Computed values

formula & space group & functional & rigidity modulus [GPa] & elastic modulus (E) [GPa] \\
\hline
Al$_{2}$GeO$_{5}$ & Cmcm & r2SCAN meta-GGA & 108 & 279 \\
Ba$_{5}$Bi$_{6}$O$_{18}$ & C2/c & r2SCAN meta-GGA & 62 & 158 \\
Ba$_{3}$Hf$_{2}$O$_{7}$ & I4/mmm & r2SCAN meta-GGA & 75 & 189 \\
Sr$_{2}$ThNb$_{2}$WO$_{12}$ & C2/c & r2SCAN meta-GGA & 33 & 87 \\
AuO & P2$_{1}$/c & r2SCAN meta-GGA & 28 & 76 \\
platinum disulfide & P6$_{3}$mc & r²SCAN+rVV10 & 30 & 76 \\
thorium nitride fluoride & R$\bar{3}$m & r2SCAN meta-GGA & 67 & 174 \\
ZnAlBiTe & R3m & r²SCAN+rVV10 & 25 & 65 \\
KBaPb$_{2}$Hf$_{2}$TiTaS$_{12}$ & P1 & r2SCAN meta-GGA & 28 & 74 \\
FeCoP$_{2}$ & P2$_{1}$/c & r2SCAN meta-GGA & 145 & 356 \\
LiVRuSi & P4/nmm & r2SCAN meta-GGA & 89 & 215 \\
Rb2InAlSn4 & P21 & r2SCAN meta-GGA & 26 & 63 \\
AgInSnSe$_{4}$ & I$\bar{4}$ & r²SCAN+rVV10 & 15 & 40 \\
Dy$_{6}$TeO$_{12}$ & R$\bar{3}$ & r2SCAN meta-GGA & 77.1 & 199 \\
YCu2Ge2 & I4/mmm & r2SCAN meta-GGA & 61 & 155 \\
MgCdP4 & Pc & r2SCAN meta-GGA & 27 & 71 \\